First-principles data

amorphous SiO2 with 4.1 OH per nm², reaction O-H* + RuCpEt(CO)2 → O-RuEt(CO)2* + CpH (RuCpEt(CO)2 = dicarbonyl(cyclopentadienyl)(ethyl)ruthenium) at a full inhibitor layer of acetic acid (bound by AcOH + OH* → C2H3O2* + H2O; 3.4 per nm²), 1.45 nm² cell, gas at 10 Pa; transition-state theory on rev-vdW-DF2//r2SCAN+rVV10 (remark: not checked against measurements; one patch of a glass that a learned potential made; the slab has a lower form; with estimated vibrations); log10 of the site-normalised net rate (s⁻¹) at 150 °C, parallel reactions not considered -23.6; log10 of the site-normalised net rate (s⁻¹) at 250 °C, parallel reactions not considered -19.5; log10 of the site-normalised net rate (s⁻¹) at 350 °C, parallel reactions not considered -16.7
Ru(0001), with a full layer of H in fcc hollows, reaction Hf(NMe2)4 → C8H23HfN4* + H* (by C-H scission; Hf(NMe2)4 = tetrakis(dimethylamido)hafnium), 1.01 nm² cell, gas at 10 Pa; transition-state theory on r2SCAN+rVV10 (remark: this method missed its lab check on sticking probabilities; another reaction may be faster; assumes that the H is carried off; from a constrained structure, not a true saddle; with estimated vibrations); log10 of the site-normalised net rate (s⁻¹) at 150 °C, parallel reactions not considered -2.6; log10 of the site-normalised net rate (s⁻¹) at 250 °C, parallel reactions not considered -2.6; log10 of the site-normalised net rate (s⁻¹) at 350 °C, parallel reactions not considered -2.6; log10 of the site-normalised net rate (s⁻¹) at 450 °C, parallel reactions not considered -2.6
amorphous Al2O3 with 7.2 OH per nm², reaction MoCl5 → MoCl5* (between the inhibitors) at a full inhibitor layer of bis(dimethylamino)dimethylsilane (bound by SiMe2(NMe2)2 + H* → SiC4H12N* + C2H7N; 1.8 per nm²), 1.11 nm² cell, gas at 10 Pa; transition-state theory on HSE06-D3(BJ)//r2SCAN+rVV10 (remark: not checked against measurements; from a constrained structure, not a true saddle; its electronic state is in doubt; one patch of a glass that a learned potential made; the product can fall back, so it assumes a further step that takes 1 s; the slab has a lower form; the top may be a constrained point on the way into the layer; with estimated vibrations); log10 of the site-normalised net rate (s⁻¹) at 400 °C, parallel reactions not considered 1.4; log10 of the site-normalised net rate (s⁻¹) at 550 °C, parallel reactions not considered -1.4
Si0.5Ge0.5(100), with OH on each dimer's Si and H on its Ge, on alternate sides of the row, reaction MoOCl4 → MoOCl3* + Cl* (opening one of the surface's Si-Ge bonds), 1.22 nm² cell, gas at 10 Pa; transition-state theory on rev-vdW-DF2//r2SCAN+rVV10 (remark: this method missed its lab check on sticking probabilities; a lower path may exist; an electron probably moves on adsorption; one random arrangement of the alloy; the product can fall back, so it assumes a further step that takes 1 s; the saddle covers only part of the step; the saddle may be that of another motion; with estimated vibrations); log10 of the site-normalised net rate (s⁻¹) at 150 °C, parallel reactions not considered -4.3; log10 of the site-normalised net rate (s⁻¹) at 250 °C, parallel reactions not considered -2.6; log10 of the site-normalised net rate (s⁻¹) at 350 °C, parallel reactions not considered -3.1; log10 of the site-normalised net rate (s⁻¹) at 450 °C, parallel reactions not considered -4.5
a-WO3 surface (4.1 OH nm⁻²) representing the native oxide of tungsten, reaction O-H* + MoCl5 → O-MoCl4* + HCl at a full inhibitor layer of trimethoxy(propyl)silane (bound by Si(nPr)(OMe)3 + H* → SiC5H13O2* + CH4O; 2.0 per nm²), less one molecule per cell,, 1.46 nm² supercell, gas pressure 10 Pa; transition-state theory on rev-vdW-DF2//r2SCAN+rVV10 (remark: not checked against measurements; from a constrained structure, not a true saddle; one patch of a glass that a learned potential made; with estimated vibrations); log10 of the site-normalised net rate (s⁻¹) at 250 °C, parallel reactions not considered -1.9; log10 of the site-normalised net rate (s⁻¹) at 400 °C, parallel reactions not considered -1.5; log10 of the site-normalised net rate (s⁻¹) at 550 °C, parallel reactions not considered -1.3
bare copper(111), reaction [C7H8N]* + HfCl4 → Cl* + [C7H8N]HfCl3 at a full inhibitor layer of p-toluidine (bound by toluidine → C7H8N* + ½ H2; 4.0 per nm²), 1.48 nm² supercell, gas pressure 10 Pa; transition-state theory on optB88-vdW//r2SCAN+rVV10 (remark: not checked against measurements; from a constrained structure, not a true saddle; the separated products may be too high; the top may be a constrained point on the way into the layer; with estimated vibrations); log10 of the site-normalised net rate (s⁻¹) at 150 °C, parallel reactions not considered -2.4; log10 of the site-normalised net rate (s⁻¹) at 250 °C, parallel reactions not considered -2.1; log10 of the site-normalised net rate (s⁻¹) at 350 °C, parallel reactions not considered -1.8
bare tungsten(110), reaction Ta(NtBu)(NMe2)3 → Ta(NtBu)(NMe2)2* + NMe2* (Ta(NtBu)(NMe2)3 = (tert-butylimido)tris(dimethylamido)tantalum) at a full inhibitor layer of aniline (bound by aniline → C6H6N* + ½ H2; 2.7 per nm²), 1.48 nm² supercell, gas pressure 10 Pa; transition-state theory on r2SCAN+rVV10 (remark: not checked against measurements; the inhibitors move aside, over an unknown barrier; the product can fall back, so it assumes a further step that takes 1 s; with estimated vibrations); log10 of the site-normalised net rate (s⁻¹) at 150 °C, parallel reactions not considered -12.8; log10 of the site-normalised net rate (s⁻¹) at 250 °C, parallel reactions not considered -14.0; log10 of the site-normalised net rate (s⁻¹) at 350 °C, parallel reactions not considered -14.8
amorphous Si3N4 with 4.3 NH2 and 4.3 NH per 100 Å² of surface, reaction N-H* + Ru(EtCp)2 → N-Ru(EtCp)* + EtCpH (Ru(EtCp)2 = bis(ethylcyclopentadienyl)ruthenium) at a full inhibitor layer of (3-aminopropyl)triethoxysilane (bound by APTES → SiC9H22NO3* + H*; 1.7 per nm²), less one molecule per cell,, 1.16 nm² supercell, gas pressure 10 Pa; transition-state theory on optB88-vdW//r2SCAN+rVV10 (remark: not checked against measurements; an unconfirmed saddle; its edge-sharing tetrahedra may be unusually reactive; one patch of a glass that a learned potential made; the separated products may be too high; the slab has a lower form; with estimated vibrations); log10 of the site-normalised net rate (s⁻¹) at 150 °C, parallel reactions not considered -19.0; log10 of the site-normalised net rate (s⁻¹) at 250 °C, parallel reactions not considered -12.6; log10 of the site-normalised net rate (s⁻¹) at 350 °C, parallel reactions not considered -10.0
TiN(100) (clean surface), reaction [C8H18O3P]* + Mo(CO)6 → [C8H18O3P]Mo(CO)5* + CO at a full inhibitor layer of octylphosphonic acid (bound by OctPO3H2 → PC8H18O3* + ½ H2; 5.0 per nm²), 1.78 nm² supercell, gas pressure 10 Pa; transition-state theory on rev-vdW-DF2//r2SCAN+rVV10 (remark: not checked against measurements; from a constrained structure, not a true saddle; its electronic state is in doubt; the final products' energy is unknown; with estimated vibrations); log10 of the site-normalised net rate (s⁻¹) at 150 °C, parallel reactions not considered -47.4; log10 of the site-normalised net rate (s⁻¹) at 250 °C, parallel reactions not considered -38.7; log10 of the site-normalised net rate (s⁻¹) at 350 °C, parallel reactions not considered -32.8
amorphous HfO2 with 6.7 OH per nm², reaction [C4H9S]* + InMe3 → Me* + [C4H9S]InMe2 (InMe3 = trimethylindium) at a full inhibitor layer of butanethiol (bound by BuSH + OH* → C4H9S* + H2O; 3.3 per nm²), 1.19 nm² cell, gas at 10 Pa; transition-state theory on ωB97M-V//r2SCAN+rVV10 (remark: not checked against measurements; from a constrained structure, not a true saddle; one patch of a glass that a learned potential made; the products lie above the transition state; the separated products may be too high; with estimated vibrations); log10 of the site-normalised net rate (s⁻¹) at 150 °C, parallel reactions not considered -2.5; log10 of the site-normalised net rate (s⁻¹) at 250 °C, parallel reactions not considered -1.0; log10 of the site-normalised net rate (s⁻¹) at 350 °C, parallel reactions not considered -0.5
amorphous MoO3 with 4.1 OH per nm² (a model of molybdenum's native oxide), carrying the product of Ru(dmbd)(CO)3 → Ru(dmbd)(CO)2* + CO, reaction Ru(dmbd)(CO)2* + H2 → RuH(CO)2(dmbd·H)*, 1.46 nm² supercell, gas pressure 10 Pa; transition-state theory on HSE06-D3(BJ)//r2SCAN+rVV10 (remark: not checked against measurements; from a constrained structure, not a true saddle; its electronic state is in doubt; one patch of a glass that a learned potential made; the precursor's own reaction is doubtful; the product can fall back, so it assumes a further step that takes 1 s; with estimated vibrations); log10 of the site-normalised net rate (s⁻¹) at 150 °C, parallel reactions not considered -10.0; log10 of the site-normalised net rate (s⁻¹) at 250 °C, parallel reactions not considered -10.1; log10 of the site-normalised net rate (s⁻¹) at 350 °C, parallel reactions not considered -10.2; log10 of the site-normalised net rate (s⁻¹) at 450 °C, parallel reactions not considered -10.3
amorphous Ta2O5 carrying chemisorbed O-Mo(PhEt)(PhEt·H)* (from Mo(PhEt)2 + O-H*, H added to one PhEt), 4.7 OH per nm², reaction Mo(PhEt)(PhEt·H)* + H2 → MoH(PhEt)(PhEt·H)* + H* (with that H on an atom that held the fragment), 1.27 nm² supercell, gas pressure 10 Pa; transition-state theory on HSE06-D3(BJ)//r2SCAN+rVV10 (remark: not checked against measurements; a higher saddle may lie on the way; a lower path may exist; includes a rearrangement of the surface; its electronic state is in doubt; one patch of a glass that a learned potential made; the adsorbed and transition states count from slightly different forms of the surface; the precursor's own reaction is doubtful; the product can fall back, so it assumes a further step that takes 1 s; the reference surface isn't in its lowest form; the slab has a lower form; the surface rearranged as it relaxed; with estimated vibrations); log10 of the site-normalised net rate (s⁻¹) at 150 °C, parallel reactions not considered -19.6; log10 of the site-normalised net rate (s⁻¹) at 250 °C, parallel reactions not considered -17.5; log10 of the site-normalised net rate (s⁻¹) at 350 °C, parallel reactions not considered -16.1; log10 of the site-normalised net rate (s⁻¹) at 450 °C, parallel reactions not considered -15.1
bare molybdenum(110), reaction C3H8N* + H2 → NMe3 + H* at a full inhibitor layer of trimethylamine (bound by NMe3 → C3H8N* + ½ H2; 3.3 per nm²), 1.54 nm² supercell, gas pressure 10 Pa; transition-state theory on rev-vdW-DF2//r2SCAN+rVV10 (remark: r2SCAN+rVV10 missed its lab check on layers' densities and losses; the loss may only thin the layer; the saddle may be that of another motion); log10 of the site-normalised net rate (s⁻¹) at 150 °C, parallel reactions not considered -5.6; log10 of the site-normalised net rate (s⁻¹) at 250 °C, parallel reactions not considered -1.9; log10 of the site-normalised net rate (s⁻¹) at 350 °C, parallel reactions not considered 0.5; log10 of the site-normalised net rate (s⁻¹) at 450 °C, parallel reactions not considered 2.0
wurtzite CoO(0001) with 5.7 bridging OH per nm² (a model of native cobalt oxide), reaction Ru(tmm)(CO)3 → C7H5O3Ru* + H* (by C-H scission; Ru(tmm)(CO)3 = tricarbonyl(trimethylenemethane)ruthenium) at a full inhibitor layer of butanethiol (bound by BuSH + OH* → C4H9S* + H2O; 5.7 per nm²), 1.40 nm² supercell, gas pressure 10 Pa; transition-state theory on HSE06-D3(BJ)//r2SCAN+rVV10 (remark: not checked against measurements; a structure isn't fully relaxed; from a constrained structure, not a true saddle; the final products' energy is unknown; with estimated vibrations); log10 of the site-normalised net rate (s⁻¹) at 150 °C, parallel reactions not considered -79.2; log10 of the site-normalised net rate (s⁻¹) at 250 °C, parallel reactions not considered -64.2; log10 of the site-normalised net rate (s⁻¹) at 350 °C, parallel reactions not considered -54.0
pristine W-terminated WC(0001) surface, reaction Ru(tmm)(CO)3 → Ru(tmm)(CO)2* + CO* (Ru(tmm)(CO)3 = tricarbonyl(trimethylenemethane)ruthenium), 0.88 nm² supercell, gas pressure 10 Pa; transition-state theory on rev-vdW-DF2//r2SCAN+rVV10 (remark: this method missed its lab check on sticking probabilities; a lower path may exist; the adsorbed molecule has a nearly broken bond; the product can fall back, so it assumes a further step that takes 1 s); log10 of the site-normalised net rate (s⁻¹) at 150 °C, parallel reactions not considered -2.9; log10 of the site-normalised net rate (s⁻¹) at 250 °C, parallel reactions not considered -2.2; log10 of the site-normalised net rate (s⁻¹) at 350 °C, parallel reactions not considered -1.7; log10 of the site-normalised net rate (s⁻¹) at 450 °C, parallel reactions not considered -1.4
Cu2O(100) with 5.6 bridging OH per nm² (a model of copper's native oxide), carrying the product of O-H* + MoO2Br2 → O-MoO2Br* + HBr, reaction MoO2Br* + H2 → MoHOBr(OH)*, 1.43 nm² cell, gas at 10 Pa; transition-state theory on rev-vdW-DF2//r2SCAN+rVV10 (remark: not checked against measurements; a lower path may exist; the path was followed in a higher electronic state; the product can fall back, so it assumes a further step that takes 1 s; with estimated vibrations); log10 of the site-normalised net rate (s⁻¹) at 150 °C, parallel reactions not considered -18.0; log10 of the site-normalised net rate (s⁻¹) at 250 °C, parallel reactions not considered -16.7; log10 of the site-normalised net rate (s⁻¹) at 350 °C, parallel reactions not considered -15.8; log10 of the site-normalised net rate (s⁻¹) at 450 °C, parallel reactions not considered -15.2
hydroxylated monoclinic ZrO2(-111), with 4.5 bridging OH per nm², carrying the product of Ru(chd)(CO)3 → Ru(chd)(CO)2* + CO, reaction Ru(chd)(CO)2* + H2 → Ru(chd)(CO)(H2)* + CO, 1.33 nm² supercell, gas pressure 10 Pa; transition-state theory on HSE06-D3(BJ)//r2SCAN+rVV10 (remark: not checked against measurements); log10 of the site-normalised net rate (s⁻¹) at 150 °C, parallel reactions not considered -11.2; log10 of the site-normalised net rate (s⁻¹) at 250 °C, parallel reactions not considered -8.2; log10 of the site-normalised net rate (s⁻¹) at 350 °C, parallel reactions not considered -6.2; log10 of the site-normalised net rate (s⁻¹) at 450 °C, parallel reactions not considered -4.7
rutile SnO2(110) with 4.7 nm⁻² terminal OH and 4.7 nm⁻² bridging OH, reaction O-H* + MoOCl4 → O-MoCl4(OH)*, 1.29 nm² supercell, gas pressure 10 Pa; transition-state theory on optB88-vdW//r2SCAN+rVV10 (remark: r2SCAN+rVV10 missed its lab check on sticking probabilities; a lower, reacted state exists; includes a surface proton's move; other bonds change too; sensitive to the slab's thickness; the product can fall back, so it assumes a further step that takes 1 s; the saddle may be that of another motion; with estimated vibrations); log10 of the site-normalised net rate (s⁻¹) at 150 °C, parallel reactions not considered -8.1; log10 of the site-normalised net rate (s⁻¹) at 250 °C, parallel reactions not considered -9.1; log10 of the site-normalised net rate (s⁻¹) at 350 °C, parallel reactions not considered -9.9; log10 of the site-normalised net rate (s⁻¹) at 450 °C, parallel reactions not considered -10.4
unpassivated (010)-oriented NiSi (Pnma axes, with b the smallest lattice constant), reaction MoO2Cl2 → MoOCl2* + O*, 1.13 nm² supercell, gas pressure 10 Pa; transition-state theory on r2SCAN+rVV10 (remark: this method missed its lab check on sticking probabilities; a structure isn't fully relaxed; includes a rearrangement of the surface; other bonds change too; the adsorbed molecule has a nearly broken bond; the product can fall back, so it assumes a further step that takes 1 s; the slab has a lower form); log10 of the site-normalised net rate (s⁻¹) at 150 °C, parallel reactions not considered -15.0; log10 of the site-normalised net rate (s⁻¹) at 250 °C, parallel reactions not considered -12.3; log10 of the site-normalised net rate (s⁻¹) at 350 °C, parallel reactions not considered -10.4; log10 of the site-normalised net rate (s⁻¹) at 450 °C, parallel reactions not considered -9.1